DFT results

When LuLiSeTe [P3m1] is calculated with PET-MAD-S 1.6 (machine-learned potential), the single-crystal elastic constant C44 is 3.39 GPa and the VRH Poisson's ratio is 0.355.

When ZnIrTaMg [F-43m] is calculated with DFT-HSE06, the single-crystal elastic constant C44 is 115.7 GPa, the VRH Poisson's ratio is 0.329, the polycrystalline longitudinal sound velocity is 4.681 km/s, the transverse sound velocity vt of the polycrystalline aggregate is 2.363 km/s and the Debye temperature derived from elastic moduli is 316.3 K.

When Cu2AgZn [P4/mmm] is calculated with MACE-MPA-0 (machine-learned potential), the single-crystal elastic constant C44 is 70.73 GPa and the VRH Poisson's ratio is 0.390.

When Sr3Co2O6 [I4/mmm] is calculated with PET-OMat-S (machine-learned potential), the single-crystal elastic constant C44 is 49.48 GPa, the VRH Poisson's ratio is 0.282, the polycrystalline longitudinal sound velocity is 5.177 km/s, the transverse sound velocity vt of the polycrystalline aggregate is 2.853 km/s and the Debye temperature derived from elastic moduli is 394.2 K.